* MnGa4 (Im-3m): DFT (r2SCAN) ΔH_f -0.1 eV/atom
* TiWCo6 (Fm-3m), (100) surface: DFT (r2SCAN) γ_surf 2.7 J m⁻²
* TiGe2O6 (Pbcn), (110) facet: DFT (r2SCAN) γ_surf 1.3 J m⁻²
* CuThNS (R-3m): DFT (r2SCAN) volumetric mass density 8.21 g/cm^3, decomposition energy ΔE_d (compound minus competing phases) 38 meV atom⁻¹, cohesive energy (E_coh) 5.89 eV/atom
* Ga2AlSe2S2 (P6_3/mmc): hybrid DFT (HSE06) calculated smallest valence-to-conduction band separation at the same k-point 2.63 eV
* stannite Cu2HgSiTe4 (I-42m): DFT (PBEsol) ΔH_f -0.1 eV/atom
* NiAlO2 (R-3m): DFT (LDA) volumetric mass density 5.29 g/cm^3, decomposition energy ΔE_d (compound minus competing phases) 137 meV atom⁻¹, DOS at E_F 0.28 per eV per atom
* P20S3 (Pc): r2SCAN+rVV10 magnetic moment per atom 0.0 μ_B/atom